formula  space group  system  theory  remark  result
hydroxylated m-HfO2(001) with 7.6 bridging OH per nm²  -  reaction O-H* + O-InMe2* → (O)2InMe* + CH4 (later ligand exchange; following O-H* + InMe3 → O-InMe2* + CH4; the grafted In is bonded to two O of the surface), A_cell = 1.06 nm²  transition-state theory on HSE06-D3(BJ)//r2SCAN+rVV10  r2SCAN+rVV10 missed its lab check on barriers  log10 of the barrier-crossing rate constant (k in s⁻¹) at 100 °C -0.6; log10 of the barrier-crossing rate constant (k in s⁻¹) at 200 °C 2.5; log10 of the barrier-crossing rate constant (k in s⁻¹) at 300 °C 4.5; log10 of the barrier-crossing rate constant (k in s⁻¹) at 400 °C 6.0
a free-standing (10-11) film of 6 cation layers cut from hexagonal (P-3m1) La2O3  -  indexed on a 3.9 × 3.9 × 6.1 Å cell, 2×1 cell, with 5 H2O taken up on each face per 55 Å² cell  r2SCAN+rVV10  not checked against measurements; sensitive to the arrangement of H; the k-mesh can miss a band edge  χ (bulk CBM, two-surface average) 1.50 eV
bare Cu(100) slab  -  surface Cu atom (bonded to 8 Cu, and to Cl of the adsorbate; 0.1 Å above the adsorbate-free surface's top heavy atom; one of 5 alike) beside reacted SiH2Cl2 (split into ClH2Si (on Cu) and Cl (on Cu)), at a coverage of 0.99/nm²  r2SCAN ΔSCF on r2SCAN+rVV10 geometries  its lab check passed, but had no case like this; other products may be lower  Cu 2p3/2 BE (vs. EF, one-point calibration to experiment) 932.54 eV; copper 2p3/2 core-electron binding energy shift (ΔCEBE) from the same level in the substrate -0.26 eV; Cu 2p3/2 core-level shift excluding final-state screening, relative to the same line of the substrate -0.59 eV; final-state component of the Cu 2p3/2 CLS (referenced to the substrate line) 0.33 eV
cubic diamond (C)  -  Vac_C–H_i pair, M_tot = 0 μ_B at q = +1, M_tot = 1 μ_B at q = 0  r²SCAN  may be a broken-symmetry spin state; such values missed their lab check  photoluminescence linewidth at 0 K for recombination of a conduction-band electron with the defect in charge state +1 0.25 eV
interstitial Cl in amorphous In-Ga-Zn oxide (In:Ga:Zn = 2:1:1)  -  Fermi level at the conduction band minimum, against ½Cl2  HSE  a learned potential made the glass; not checked against measurements  σ(E_f) over sites, q = -1 0.53 eV
Si–Si bond cleavage in the silicon cluster model SiH2(OH)-SiH3 by HF2⁻ in the presence of NH4⁺ in aqueous solution  -  with 3 extra water molecules treated explicitly, 1 mol L⁻¹ preassembled etchant, via an associative pathway  DLPNO-CCSD(T)/CBS//B3LYP-D4 plus ωB97M-V/SMD solvation  this method missed its lab check; no saddle was found, so a constrained structure stands in for it  Gibbs free energy of the first transition state (Si-F bond formation and 2 H transfers) relative to the separated reactants at 25 °C 76.4 kJ/mol
a-In–Ga–Zn–O with cation ratio In:Ga:Zn = 1:4:1  -  O atom (bonded to 3 Ga; 3.91 Å from the defect) at an O vacancy (charge +2; the missing O was bonded to 1 In and 2 Ga; nearest metals In at 1.8 Å, Ga at 2.2 Å, Ga at 2.5 Å, In at 3.2 Å and Ga at 3.5 Å)  HSE06 on r2SCAN geometries  such values missed their lab check; a learned potential made the glass; includes a lasting rearrangement of the glass  nuclear quadrupole coupling constant C_Q of ¹⁷O 4.96 MHz
oxygen vacancy near the a-Al2O3/a-SiO2 interface  -  1.2 Å into the a-Al2O3 from interface 2  TASK  one site in one model; shallow levels aren't counted; a lower structure may be missing  preferred charge state for a Fermi level at the valence band top of amorphous Al2O3 2 e; thermodynamically stable charge state for EF at the a-Al2O3 CBM -2 e
O_As point defect close to the Al2O3/In0.5Ga0.5As(001) interface, As-terminated on the In0.5Ga0.5As side  -  d = 7.3 Å from interface 1 on the In0.5Ga0.5As side, upper In0.5Ga0.5As (001) face with As termination contacting Al2O3, 2×Ga + 2×In coordination  r²SCAN  one site in one model; shallow levels aren't counted  charge state stable throughout the band gap of In0.5Ga0.5As 1 e
Ge-I  -  In_Ge–N_Ge pair, ground-state structure at each charge state q  DD-r2SCAN  -  algebraically smallest eigenvalue of Pij, the elastic dipole tensor, in the 0 charge state (positive if the crystal expands) -7.5 eV; median of the three elastic dipole tensor eigenvalues for the defect with charge 0 (positive when the crystal tends to expand) -7.5 eV; largest principal value of the elastic dipole tensor in charge state 0 (positive for lattice expansion) -6.3 eV
clean C54-TiSi2(001)  -  surface Ti atom (bonded to H and 7 Si, and to Si of the adsorbate; level with the adsorbate-free surface's top heavy atom) beside intact adsorbed SiH2(NHtBu)2, at a coverage of 0.64/nm²  RPBE ΔSCF on r2SCAN+rVV10 geometries  its lab check passed, but had no case like this; the thin slab distorts; the surface is metastable, as it has a lower form; at best metastable, as a reacted form is lower  titanium 2p3/2 core-electron binding energy shift (ΔCEBE) from the same level in the substrate 0.45 eV
β-Ga2O3  C2/m  Be_Ga–Sn_Ga pair, charge +1, spin 1/2, on the Ga site with 4 O at a mean 1.84 Å and the Ga site with 6 O at a mean 2.00 Å, about Cs symmetry, nucleus: O with 1 Be at 1.59 Å and 2 Ga at 1.83 to 1.94 Å, 2.68 Å from the atom with the most spin, mean of 2 alike  r2SCAN on HSE06 geometries  -  ¹⁷O NQCC 5.01 MHz; integrated spin magnetization in the atom's Voronoi volume 0.044 electrons
cubic Ni  Fm-3m  freestanding (110) thin film (t = 1.84 nm), thickness of 15 atomic planes  RPBE on rescaled PBEsol geometries  -  maximum atomic magnetic moment 0.77 μ_B; minimum atomic magnetic moment m_min (negative when opposite to the largest moment) 0.63 μ_B; Σμ_i over all atoms in the 15-atom cell 10.05 μ_B
a-In-Ga-O (cation ratio In:Ga = 1:5)  -  O atom (bonded to 1 In and 3 Ga; to 1 In and 2 Ga without the defect; 2.65 Å from the defect) at an O vacancy holding one H (charge -1; as H on metal; the missing O was bonded to 4 Ga; nearest metals Ga at 1.4 Å, Ga at 1.8 Å, Ga at 2.3 Å, Ga at 2.5 Å and Ga at 3.3 Å)  HSE06 on r2SCAN geometries  such values missed their lab check; a learned potential made the glass; it may ionize in a larger cell; metals trap two of the electrons, and in HSE06 such forms are almost never as stable as charge +1  nuclear quadrupole coupling constant C_Q of ¹⁷O 3.33 MHz
hydrolytic Si–O bond scission by water alone in aqueous SiF3-OHf(OH)3 (a molecular model of hafnium silicate)  -  associative mechanism, in pure water, 3 extra water molecules treated explicitly  LC-ωPBE-D3(BJ)/SMD//B3LYP-D4  this method missed its lab check; includes the metal's uptake of water; the metal may hold too few waters; forms with a further bridge, which can be much lower, were left out  ΔGRC relative to isolated reactants (T = 25 °C) -47.4 kJ/mol; first transition-state free energy with respect to infinitely separated reactants (silicon–oxygen bond formation and hydrogen transfer, 25 °C) -19.1 kJ/mol; free energy of intermediate 1 (adduct) at 25 °C with respect to the separated reactants -55.3 kJ/mol; Gibbs free energy change from the isolated reactants to the second transition state (involving 2 H transfers) at 25 °C -14.7 kJ/mol; Gibbs free energy of the second intermediate (adduct) relative to the separated reactants at 25 °C -33.1 kJ/mol; Gibbs free energy of TS3 (Si-O bond formation) relative to the separated reactants at 25 °C -16.0 kJ/mol
cubic Sc2O3  -  Mg_Sc–Vac_O pair, charge -1, on the Sc site with 6 O at 2.12 Å, atom: O with 3 Sc at 2.05 to 2.13 Å and 1 Mg at 2.13 Å, 2.1 Å from the defect  r²SCAN  leaves out electrons in basins with no nucleus  QTAIM atomic charge of O in the ground state -1.42 e; change in O Bader charge relative to the perfect crystal -0.04 e
the aqueous equilibrium [Sr(H3SiO4)(H2O)6]⁺ + H2O ⇌ [Sr(H3SiO4)(OH)(H2O)6] + H⁺  -  ligand, in any protonation state: silicate  ωB97M-V/C-PCM//B3LYP-D4 with no outer waters and a literature proton hydration energy  the same calculation in ωB97M-V/SMD missed its lab check  pKa (25 °C) 14.8
lone Sn ad-atom on Rh(111)  -  -  transition-state theory on RPBE with PBEsol's prefactor  the same calculation in r2SCAN+rVV10 missed its lab check on barriers  surface-diffusion hop rate per path, lowest-barrier direction, 25 °C 2.1e+10 s⁻¹; surface-diffusion hop rate per path, lowest-barrier direction, 100 °C 5e+10 s⁻¹
β2(2×4) reconstruction of otherwise bare InAs(001)  -  reaction AsH3(g) + Cl* → AsH2* + HCl(g) (exchange with a surface group; the molecule's H atom bonds to the surface group's Cl atom, and the rest of the molecule stays on the surface) at a surface In atom at the trench's edge, next to an H-covered As atom, in-plane cell area 2.96 nm²  HSE06-D3(BJ)//r2SCAN+rVV10  not checked against measurements  E_ads of the unreacted molecule (negative = bound) -0.82 eV; energy of reaction between isolated reactants and isolated products 0.29 eV; reaction energy from separated reactants to adsorbed products, before desorption -0.23 eV; product desorption energy 0.52 eV
luzonite AlGa3As4  -  point defect Rh_Al, ordered alloy, chemical potentials referenced to the elemental phases  HSE  a lower state may be missing; a hybrid suits this metal reservoir poorly; not checked against measurements  energy of formation for net charge +1 with the electron chemical potential at the VBM 1.54 eV; energy of formation for net charge 0 with the electron chemical potential at the VBM 2.08 eV
monoclinic HfO2(010) sandwiched between Pt(111) electrodes  -  added O atom (bonded to 1 Pt at 2.00 Å and 2 Hf at 2.06 to 2.07 Å; 1.9 Å into the monoclinic HfO2(010) from the electrode's outer plane) at interstitial O (1.9 Å into the monoclinic HfO2(010) from the electrode's outer plane) in a stack  r2SCAN ΔSCF  atoms' shifts narrowly missed their lab check; one small model of the interface; the shift's zero is unsure by a few tenths of an eV  binding-energy shift of the O 1s photoelectron line from its mean position in defect-free m-HfO2(010) at 3–5.5 Å from the metal -0.83 eV
amorphous InGaZnO4 of low density (5.24 g/cm³)  -  O atom (neighbours Ga at 1.92 Å (which has 4 O), In at 2.16 Å (4 O), In at 2.37 Å (6 O), Zn at 2.37 Å (4 O); 2.19 Å from the defect) at an O vacancy (charge +2; the missing O was bonded to 1 In and 2 Ga; nearest metals Ga at 1.9 Å, Ga at 2.0 Å, In at 2.6 Å, In at 3.0 Å and Zn at 3.5 Å), 1 eV broadening, energy scale calibrated to ZnO's measured peak  r2SCAN with half a core hole  not checked against measurements; a learned potential made the glass  O K-edge absorption intensity at the top of peak 1 of 3 (as a cross section) 1.29 Mb; O K-edge absorption cross section at the 2nd of 3 peaks 0.83 Mb; absolute height of the 3rd of 3 oxygen K-edge absorption peaks 0.63 Mb
gas-phase ion-pair formation e⁻ + Cu(nacnac)(NCMe) → Cu(NCMe)⁻ (as loosely held pieces) + nacnac⁺ (rearranged) + e⁻  -  NCMe: acetonitrile, nacnac: N,N'-dimethyl-2,4-pentanediiminato  PBE0-D3(BJ)//ωB97X-D3(BJ)  not checked against measurements  minimum energy thermochemically required for the reaction at 0 K 7.15 eV
O-vacancy–F complex near the interface of non-crystalline Al2O3 on SnO(001)  -  1.1 Å into the a-Al2O3 from interface 1  HSE06+D3(BJ)  one site in one model; one charge is only metastable; includes a wider rearrangement of the stack; this method missed its lab check  (+1/0) charge transition level above the VBM of SnO 1.77 eV; (+1/-1) charge transition level above the VBM of SnO 0.47 eV; (0/-1) charge transition level above the VBM of SnO -0.83 eV
wurtzite AlN  -  C_N–Ge_Al pair, charge -1, spin 1/2, about Cs symmetry, nucleus: N with 3 Al at 1.85 to 1.87 Å and 1 Ge at 2.02 Å, 2.02 Å from the atom with the most spin, mean of 2 alike  HSE  this charge is never the stable one  isotropic ¹⁴N hfcc 70.3 MHz; dipolar hyperfine coupling T of ¹⁴N (A∥ = A_iso + 2T) 6.10 MHz; quadrupolar coupling constant CQ for nitrogen-14 1.20 MHz; electric field gradient asymmetry parameter 0.44; integrated spin magnetization in the atom's Voronoi volume 0.141 electrons; atomic s spin population ρs (PAW sphere) 0.023 electrons
(Nd, Al) co-substituted perovskite SrTiO3 (1 Nd on Sr sites and 1 Al on Ti sites per 8 formula units)  -  single SQS, zero stress, space group P1, pseudocubic axes with a ≤ b ≤ c  DFT-LDA  the same calculation in r2SCAN+rVV10 missed its lab check; the cell is polar, so this may be a frozen ferroelectric's response; omits the quantum motion that keeps real SrTiO3 non-polar  soft phonon frequency for polarization along a 84 cm^-1; soft-mode frequency along the b axis 94 cm^-1; soft TO mode frequency for E ∥ c 94 cm^-1; fraction of the a-axis ionic permittivity due to the soft mode 0.24; soft-mode dielectric strength normalised to the sum over all polar phonons (E ∥ b) 0.26; fraction of the c-axis ionic permittivity due to the soft mode 0.31
wurtzite BeO  P63mc  point defect H_i, total magnetic moment 0 μB for q = +1 and 1 μB for q = 0, metastable configuration at q = 0  DD-r2SCAN  one charge is never the lowest (negative U)  ε(+1/0) − Ev 8.09 eV; Ec − ε(+1/0) 3.62 eV
Zn2SnO4  P4122  Mo on Zn's site, on the 4a site with 6 O neighbours at a mean 2.13 Å  DD-RSH-CAM  -  dNN(Mo–O) at q = +1 2.09 Å; off-center distance of the Mo dopant, charge state +1 0.08 Å
gaseous ZrCl3(NiPr2)  -  name: trichloro(diisopropylamido)zirconium  binary-encounter-Bethe (BEB) theory on G0W0 levels//ωB97X-D3(BJ)  not checked against measurements  total electron-impact ionization cross section at 10 eV 0.106 Å²; total electron-impact ionization cross section at 12 eV 0.597 Å²; total electron-impact ionization cross section at 15 eV 4.41 Å²; total electron-impact ionization cross section at 20 eV 12.4 Å²; total electron-impact ionization cross section at 30 eV 23.4 Å²; total electron-impact ionization cross section at 50 eV 32.2 Å²
gas-phase dissociative ionization e⁻ + Co(EtCp)F → Co(EtCp) + F⁺ + 2 e⁻  -  -  r2SCAN-D4//ωB97X-D3(BJ)  not checked against measurements  minimum energy thermochemically required for the reaction at 0 K 23.01 eV
the aqueous conversion of [Sc(H3SiO4)(OH)(H2O)4]⁺ (octahedral, singlet, ligand bound by 1 O, protonated at O ×3) to [Sc(H3SiO4)(OH)(H2O)5]⁺ (pentagonal bipyramidal, singlet, ligand bound by 1 O, protonated at O ×3)  -  balanced by liquid water; ligand, in any protonation state: silicate  r2SCAN-D4/SMD//B3LYP-D4 with no outer waters  not checked against measurements; a structure keeps a stray imaginary mode  standard-state Gibbs free energy change (25 °C) 12.4 kJ/mol
the reaction Ir(CH2CHCH2)(CO)3* → Ir(CO)3* + CH2CHCH2* on Ir(111) precovered with 7.4 O per nm²  -  1.61 nm² cell  rev-vdW-DF2  the barrier may be far too high, as the path may not begin at the reactant's lowest pose; a lower path, on which other bonds change too, may exist  breaking Ir-C bond distance at the TS 2.48 Å; magnitude of the TS imaginary frequency with the slab atoms held fixed 136 cm^-1; net adsorbate charge at the transition state from Bader analysis -0.43 e; zero-point energy contribution to the forward activation barrier -0.06 eV